DFT results

[HSE06 ΔSCF on r2SCAN+rVV10 geometries] monoclinic ZrO2(-111) hydroxylated to 4.5 bridged OH groups/nm², surface Zr atom (bonded to 6 O, and to N of the adsorbate; 1.3 Å below the adsorbate-free surface's top heavy atom) beside the adsorbed product of the step O-H* + O-Zr(C5H5)(NMe2)2* → (O)2Zr(C5H5)(NMe2)* + HNMe2 (earlier: ZrCp(NMe2)3 binds at O-H and loses NMe2 as HNMe2), coverage 0.75 per nm² (remark: its lab check passed, but had no case like this; its calibration, in a metal, may not carry over; the product may have lower forms; less sure for a transition metal in a compound): binding energy E_b of the zirconium 3d5/2 level with respect to the vacuum level of the surface without adsorbates (calibrated to one measured line) = 186.10 eV